RPBE//r²SCAN+rVV10 gives the reaction Ga(C2H5)3(g) → Ga(C2H5)2* + C2H5* (dissociative adsorption; Ga(C2H5)2 goes to the As atom and C2H5 to the Ga atom) at two bonded surface atoms (bare Ga and bare As) on bare GaAs(111)A-(2×2) (cell cross-section 1.66 nm² parallel to the surface) (remark: r2SCAN+rVV10 missed its lab check on barriers) a transition-state energy relative to the adsorbed state of 0.30 eV, a transition-state energy relative to the separated reactants of 0.74 eV, a reverse reaction barrier of 0.66 eV and a ΔE‡_overall, largest rise from any state to a subsequent one of 0.74 eV.
r²SCAN+rVV10 gives the etch step (*Ge)2GeF2 + H2O(g) → (*Ge)GeF2(OH) + *GeH (H2O breaking the Ge-Ge back bond; once the site has reacted with 1 HF) on Ge(111), with one H on each top Ge atom (1.25 nm² cell) (remark: this method missed its lab check on barriers) an intrinsic activation barrier (referenced to the adsorbed reactants) of 1.50 eV, a transition-state energy relative to the separated reactants of 1.14 eV and an activation energy of the reverse reaction of 0.97 eV.
rev-vdW-DF2//r²SCAN+rVV10 gives the etch step (*CH2)Si(CH3)3 + HF(g) + NH3(g) → *CH3 + NH3(g) + SiF(CH3)3(g) (HF breaking the last Si-C back bond, with NH3 as the proton's relay) on α-cristobalite SiO2(101) surface with 4.9 single silanols/nm² (computational cell spanning 1.63 nm² in the surface plane) (remark: r2SCAN+rVV10 missed its lab check on barriers; a barrierless path may exist; the saddle covers only part of the step) an intrinsic activation barrier (referenced to the adsorbed reactants) of 1.95 eV, a transition-state energy relative to the separated reactants of 0.36 eV and a reverse barrier from the adsorbed products of 2.50 eV.
HSE06-D3(BJ)//r²SCAN+rVV10 predicts that the reaction O-AlMe(OiPr)* + H2O → O-Al(OH)(OiPr)* + CH4 (co-reactant's ligand exchange; following O-H* + AlMe2(OiPr) → O-AlMe(OiPr)* + CH4; the grafted Al is bonded to one O and one OH of the surface) on hydroxylated monoclinic HfO2(-111) surface with terminal and bridging OH densities of 2.3 and 2.3 nm⁻², respectively (cell cross-section 1.31 nm² parallel to the surface) (remark: r2SCAN+rVV10 missed its lab check on barriers; a higher saddle may lie on the way; the barrier may be largely the molecule's release from another site) has a transition-state energy relative to the adsorbed state of 1.81 eV, a transition-state energy relative to the separated reactants of 0.49 eV and a reverse barrier from the adsorbed products of 2.14 eV.